[detailed balance with unit sticking on rev-vdW-DF2] SiH2Br2 on the Si-terminated C49-TiSi2(021) surface (a < c < b) (remark: this method missed its lab check on binding energies; some starts fell apart, so it may be short-lived): log10 k_des (s⁻¹) at 200 °C = 12.6, log10 k_des (s⁻¹) at 300 °C = 13.2, log10 k_des (s⁻¹) at 400 °C = 13.5
[r2SCAN+rVV10] Si(111), with one H on each top Si atom, reaction Si-H* + ZrCl4 → Si-ZrCl3* + HCl (ligand exchange on a hydrogen-ended surface), 1.15 nm² cell (remark: its k-points omit Γ, so the gap may be too wide): lowest unoccupied energy level of the product slab with respect to vacuum, without any gaseous by-product = -3.78 eV
[PW6B95-D3(BJ)//ωB97X-D3(BJ)] silyl-transfer reaction HfF4 + SiH2Cl2 → Hf(SiHCl2)F3 + HF in the gas phase (remark: not checked against measurements; the saddle lies below the separated products): 298 K activation enthalpy for the singlet channel measured from the separated-reactant asymptote = 193.3 kJ mol⁻¹
[RPBE on rescaled r2SCAN geometries] cubic IrAl (Pm-3m, no. 221), free-standing 1.53 nm diameter [110] nanowire, 58 atoms per repeat, as Al29Ir29 (remark: this method missed its lab check on elements' work functions): Φ = 4.38 eV
[rev-vdW-DF2] Ru(CO)2 adsorbed on CO-precovered Ru(0001) with 7.9 CO per nm², 1.02 nm² cell (remark: this method missed its lab check on clean surfaces; an adsorbed state may be short-lived): energy of formation from Ru(s), CH4(g), H2O(g) and H2(g) = 3.87 eV, adsorption energy relative to that on the clean surface (positive = destabilized) = 1.07 eV
[r2SCAN on HSE06 geometries] β-trisilicon tetranitride, C_i defect, charge 0, spin 1, about Cs symmetry, nucleus: C with 1 N at 1.40 Å and 3 Si at 1.86 Å, part of the defect, 1.4 Å from the atom with the most spin (remark: in a test radical the isotropic part was over 25% off the all-electron value): isotropic HFCC for ¹³C = -16.0 MHz, anisotropic ¹³C HFC A_aniso (A∥ = A_iso + 2A_aniso) = -0.80 MHz
[r2SCAN + dilute-defect thermodynamics] rhombohedral Al5Mo (R-3c, no. 167), 0.2 at.% excess Mo (remark: this method missed its lab check on diffusion in compounds; a lower path may exist): effective activation energy for divacancy-mediated diffusion in the basal plane at 300 °C (formation + migration) = 7.36 eV, effective activation energy for Mo interstitial-mediated diffusion in the basal plane at 300 °C (formation + migration) = 5.43 eV
[RPBE] H2S adsorbed on W(110)-(2×1)-O with 0.5 ML O in threefold hollows, coverage 0.88 per nm², intact (remark: at best metastable, as a reacted form is lower in r2SCAN+rVV10): shortest adsorbate–surface S–W distance = 2.64 Å